{"formula": "CuMo2", "sg": "No. 139", "xc": "r²SCAN-L", "electronic DOS in a window of about ±0.2 eV centered on the Fermi energy [states/eV per atom]": 1.070, "mean Fermi speed [10⁵ m/s]": 2.670}